{"compound": "bare GaAs(110)", "system": "surface As atom (bonded to 3 Ga, and to Si of the adsorbate; 0.4 Å below the adsorbate-free surface's top heavy atom) beside reacted SiHCl3 (split into Cl2HSi (on As) and Cl (on Ga)), coverage 0.74 per nm²", "method": "r2SCAN on r2SCAN+rVV10 geometries", "remark": "other products may be lower", "Bader charge on As in the ground state [e]": -0.86, "final-state Bader charge of As, including the core-hole charge [e]": -0.94}